Calculated properties

We ran r2SCAN meta-GGA on VMoF6 in R-3 (+2.25% uniaxial strain along [11-20], other dimensions held) and found that its net magnetic moment μ is 0.62 μB per atom.

We ran HSE06+D3(BJ) on MoVS3Te in P3m1 and found that its net magnetic moment μ is 0.17 μB per atom.